Simulation summary

Task: estimate the MACE-MPA-0 (machine-learned potential) result for CdSrBa2S4 (No. 10).
Answer: frequency of the lowest Γ-point optical mode (negative values denote imaginary frequencies) -36.60 cm^-1

Q: What does GGA-PBEsol give for pyrite-type CdO2 ((110) biaxial strain, ε_∥ = -3.6%, ε_⊥ = 0)?
A: The frequency of the lowest Γ-point optical mode (negative values denote imaginary frequencies) is 64.44 cm^-1, the average high-frequency dielectric constant is 4.452 and the mean long-wavelength refractive index is 2.110.

Q: What does GGA-PBEsol give for ordered Ge0.375Si0.625 (No. 160) ([0001] axis strained uniaxially by +0.8%)?
A: The frequency of the lowest Γ-point optical mode (negative values denote imaginary frequencies) is 58.80 cm^-1.

Task: estimate the r²SCAN result for Ge3SeTe2 (No. 156) ((0001) biaxial strain, ε = +2.4%).
Answer: frequency of the lowest Γ-point optical mode (negative values denote imaginary frequencies) 45.88 cm^-1